HSE06 run on triclinic HfZrV2S8 (#1) (remark: doubtful: it includes the strain energy of another functional's geometry) finished: excess enthalpy over a mechanical mixture of Pc HfVS4 and Pc ZrVS4 = -0.074 meV/atom